DFT results

crystal; space group; method; result
monoclinic Ca₂HfNbAs₄; P2/m; r2SCAN; "colour CIELAB (L*) 66; colour CIELAB (a*) 2; colour CIELAB (b*) 2; colour CIELAB (C*) 3"
rhombohedral Sc₂Cu₃Ga; R3̄m; r2SCAN; states at the Fermi level 0.57 per eV per atom
monoclinic CsLiPuCl₄; P2₁/m; r2SCAN+rVV10; "sizes of spin moments (with spin-orbit coupling, Pu) 5.20 μB; net spin moment (with spin-orbit coupling) 5.87 μB per formula unit"
Mg3InAl; Pnma; r2SCAN; "shear modulus 26.7 GPa; Young's modulus 68.1 GPa; Poisson ratio 0.27; density 3.40 g/cm³; hydrostatic bulk modulus 50.2 GPa; universal anisotropy index 0.03"
hexagonal YHfNi₂As₂; P6₃/mmc; r2SCAN; "electrons per atom (filled shells, Y 4d) 2.2; electrons per atom (filled shells, Hf 5d) 3.1; band centre from the Fermi level (filled shells, Hf 5d) -3.02 eV; electrons per atom (filled shells, Ni 3d) 8.9; band centre from the Fermi level (filled shells, Ni 3d) -2.17 eV; electrons per atom (filled shells, As 4s) 1.5"
cubic Ba₃P₂; Ia3̄; r2SCAN+rVV10; bulk modulus 28 GPa
Ca8PdSn2; C2/m; r2SCAN; "mean Bader charge (Ca) 1.18 e; mean Bader charge (Pd) -3.85 e; mean Bader charge (Sn) -2.80 e"
CuHfF6; C2/m; r2SCAN; density 4.72 g/cm³
rhombohedral BaPuO₂; R3̄m; r2SCAN+U; sizes of spin moments (with spin-orbit coupling, Pu) 4.30 μB
orthorhombic Au₂PdAl; Cmcm; r2SCAN; "interband ε2 (0.5 eV) 72; interband ε2 (0.75 eV) 44; interband ε2 (1 eV) 34; interband ε2 (1.25 eV) 24; interband ε2 (1.5 eV) 22; interband ε2 (2 eV) 16"
tetragonal YNi₄B₂; P4₂/mnm; r2SCAN; resistivity times mean free path along worst axis 23.4 ×10⁻¹⁶ Ω m²
Nd2H2SeS; P-3m1; r2SCAN; electron effective mass 0.40 m_e
monoclinic Sc₈CoCu₂; C2/m; r2SCAN; states at the Fermi level 0.53 per eV per atom
hexagonal CaNiZn; P6₃/mmc; r2SCAN; formation energy -0.17 eV/atom
hexagonal YNb₂B₆; P6/mmm; r2SCAN; "shear modulus 205 GPa; Young's modulus 481 GPa; Poisson ratio 0.17; density 6.26 g/cm³; hydrostatic bulk modulus 245 GPa; universal anisotropy index 0.30"
Ru2Ir3; C2/c; r2SCAN; "plasma frequency 7.19 eV; rms Fermi velocity 5.37 ×10⁵ m/s; resistivity times mean free path 5.57 ×10⁻¹⁶ Ω m²; lowest plasma frequency 7.02 eV; highest plasma frequency 7.42 eV; resistivity times mean free path along best axis 4.90 ×10⁻¹⁶ Ω m²"
tetragonal Ca₂MgAu₄Al₃; P4̄m2; r2SCAN; "unscreened plasma energy of free electrons 5.16 eV; least unscreened plasma energy over polarisations 4.18 eV; lowest plasmon 8.37 eV; plasmonic quality −ε1/ε2 at 633 nm 1.1; sunlight absorbed by an opaque piece 25 %; daylight through a 10 nm film 32 %"
ZrRh2Pd; P4/mmm; r2SCAN; "nearest neighbours (Rh–Pd) 2.78 Å; nearest neighbours (Zr–Rh) 2.78 Å"
cubic Sr₂YBiO₆; Fm3̄m; r2SCAN shifted to the HSE06 gap; "onset of direct absorption at 10 per μm 5.04 eV; direct absorption at 589 nm 0.00 per μm; efficiency of an ideal solar cell 0.5 μm thick by direct absorption 0.0 %"
monoclinic RbCeCoO₄; P2₁/m; r2SCAN+U; distance to the next valence band of its spin 0.00 eV
rhombohedral SrRh₁₂Si₆; R3̄m; r2SCAN; "mean Bader basin volume (Sr) 19.3 Å³; mean Bader basin volume (Rh) 17.6 Å³; mean Bader basin volume (Si) 9.7 Å³"
monoclinic La₂Pd₆Ge; C2/m; r2SCAN; "elastic constant (C11) 173 GPa; elastic constant (C12) 94.8 GPa; elastic constant (C13) 96.6 GPa; elastic constant (C22) 192 GPa; elastic constant (C23) 93.7 GPa; elastic constant (C33) 166 GPa"
KPa2S3; P63/mmc; r2SCAN; site moments (Pa) 0.36 μB
tetragonal SrAl₂Te₄; I422; r2SCAN+rVV10; "field gradient Vzz (Sr) 1.46 ×10²¹ V/m²; field gradient's asymmetry (Sr) 0.00; quadrupole coupling size (Sr) 10.7 MHz; highest NQR line (Sr) 1.79 MHz; field gradient Vzz (Al) 0.41 ×10²¹ V/m²; field gradient's asymmetry (Al) 0.25"
orthorhombic LaAgGa; Pmma; r2SCAN; "states at the Fermi level per eV per atom of its element (La 5d) 0.97; states at the Fermi level per eV per atom of its element (La 4f) 0.10; states at the Fermi level per eV per atom of its element (Ag 4d) 0.048; states at the Fermi level per eV per atom of its element (Ga 4s) 0.025; states at the Fermi level per eV per atom of its element (Ga 4p) 0.46"
cubic ZrFe₁₀B₃; Fm3̄m; r2SCAN + spin-orbit coupling; orbital moments (spins along a, Zr) -0.011 μB
rhombohedral PbTiS₂; R3̄m; r2SCAN; "sizes of spin moments (with spin-orbit coupling, Ti) 0.26 μB; net spin moment (with spin-orbit coupling) 0.36 μB per formula unit"
TiNiGe half-Heusler; -; r2SCAN; "electron density of states mass 2.4 m_e; effective density of conduction states at 300 K 9.6e+19 per cm³; distance to the next conduction band 0.72 eV; hole mass 1.2 m_e; hole density of states mass 4.6 m_e; effective density of valence states at 300 K 2.5e+20 per cm³"
orthorhombic Ba₂AuGe₃; Fmmm; r2SCAN; "electrons per atom (filled shells, Ge 4p) 3.4; band centre from the Fermi level (filled shells, Ge 4p) -2.73 eV"
triclinic C₆H₁₂O₁₄P₂Zn; P1̄; r2SCAN+rVV10; "electron mass (at 3° from a) 1.5 m_e; electron mass (at 5° from the normal to the ac plane) 14 m_e"
monoclinic C₈H₈F₄I₂N₂; P2₁/c; HSE06; theoretical band gap 4.88 eV
monoclinic ZrTaRu₂Si₂; Pm; r2SCAN; "elastic constant (C11) 373 GPa; elastic constant (C12) 191 GPa; elastic constant (C13) 147 GPa; elastic constant (C22) 302 GPa; elastic constant (C23) 175 GPa; elastic constant (C33) 380 GPa"